First-principles data

PBEsol gives SnHgMn2 [#47] a mean density of states in a window of roughly ±0.4 eV centred on E_F of 0.683 states/eV per atom and a maximum atom-resolved spin moment of 3.434 μB.
SCAN gives Mo2HfN3 [#187] a mean density of states in a window of roughly ±0.4 eV centred on E_F of 0.394 states/eV per atom.
PBEsol predicts that In5AuS8 [#216] (remark: doubtful) has a mean density of states in a window of roughly ±0.4 eV centred on E_F of 0.053 states/eV per atom.
PBE predicts that filled skutterudite Fe4LaP12 (remark: doubtful) has a mean density of states in a window of roughly ±0.4 eV centred on E_F of 0.305 states/eV per atom.
LDA gives Mn4Ni3Pd [Im-3m] a mean density of states in a window of roughly ±0.4 eV centred on E_F of 0.886 states/eV per atom and a maximum atom-resolved spin moment of 3.054 μB.
PBE+D3(BJ) gives YTaSe2Te2 [P-6m2] a mean density of states in a window of roughly ±0.4 eV centred on E_F of 0.839 states/eV per atom.
PBE gives ZrTaC2 [Fd-3m] a mean density of states in a window of roughly ±0.4 eV centred on E_F of 0.280 states/eV per atom and a configurational energy (R-3m ordering taken as zero) of -0.188 meV atom⁻¹.
PBEsol predicts that Hf4CN2 [Cmme] (at 10 GPa) has a mean density of states in a window of roughly ±0.4 eV centred on E_F of 0.458 states/eV per atom.
PBE gives Al8Ni4Co3Rh [#123] (under +0.75% shear between [110] and [001]) a mean density of states in a window of roughly ±0.4 eV centred on E_F of 0.506 states/eV per atom.
revPBE gives WHfO4 [#31] a mean density of states in a window of roughly ±0.4 eV centred on E_F of 0.354 states/eV per atom.
rev-vdW-DF2 gives Cd2Cu3MgO6 [#99] (at p = 3 GPa) a mean density of states in a window of roughly ±0.4 eV centred on E_F of 0.301 states/eV per atom.
r2SCAN predicts that Sn3Cu2AuNi6 [#71] (biaxially strained by +2% in the (100) plane) has a mean density of states in a window of roughly ±0.4 eV centred on E_F of 0.522 states/eV per atom.
PBEsol gives Ru6YLaSi4 [#47] (biaxially strained by -1% in the (010) plane) a mean density of states in a window of roughly ±0.4 eV centred on E_F of 0.724 states/eV per atom, an energy difference ΔE with respect to the unstrained lattice of 3.387 meV atom⁻¹ and a mean in-plane stress (negative in compression) of -3.381 GPa.
PBEsol gives Zr3Al4C6 [#166] a mean density of states in a window of roughly ±0.4 eV centred on E_F of 0.156 states/eV per atom.
PBE predicts that Ni3Fe2Mn [#51] (uniaxial strain ∥ [001]: -1.5%) has a mean density of states in a window of roughly ±0.4 eV centred on E_F of 0.972 states/eV per atom, a spin polarization around the Fermi energy of -28.39 %, a maximum atom-resolved spin moment of 3.125 μB and a uniaxial tensile stress (negative in compression) of -0.273 GPa.
LDA gives Al2CoNb [#123] (NM calculation) a mean density of states in a window of roughly ±0.4 eV centred on E_F of 0.801 states/eV per atom.